First-principles data

HSE06 gives Mo2TaSe2Te4 (P3m1, No. 156) a computed band gap of 0.00 eV.

TM predicts that C4H5N3Se5 (P-1, No. 2) has a computed minimum direct band gap of 1.152 eV.

r2SCAN predicts that C14H20MnN2S10 (P-1, No. 2) (remark: doubtful) has an effective mass of electrons of 3.36 m_e.

OFR2 gives β-CoGa (under biaxial strain of -1.5% in the (111) plane) a density of states within about 0.2 eV of the Fermi energy of 0.653 states/eV per atom, an avg. Fermi velocity v_F of 2.637 10⁵ m/s, a strain energy per atom of 7.523 meV per atom and an average in-plane stress (tensile positive) of -6.374 GPa.